DFT results

DD-r²SCAN + one-dimensional multiphonon theory with HSE06 coupling predicts that the point defect V_O in monoclinic hafnia (on the O site with 3 Hf neighbours at a mean 2.08 Å, net spin 0 μB at charge +2 and 1 μB at charge +1) (remark: from an extrapolated curve; other routes probably dominate; such values missed their lab check badly, and real capture can be far faster) has an electron capture cross section by direct multiphonon emission at 300 K for the defect in charge state +2 of 5.2e-18 cm².